Calculated properties

W2Re2SSe7 in Pm, +3.6% uniaxial strain parallel to [100] by r2SCAN+D3(BJ) => lattice parameter along the a axis 5.925 angstrom, b lattice parameter 3.210 angstrom, c-axis length 12.91 angstrom, density 8.959 g cm⁻³, nearest-neighbor distance averaged over all atoms 2.480 angstrom, shortest center-to-vertex distance in the S coordination polyhedron 2.371 angstrom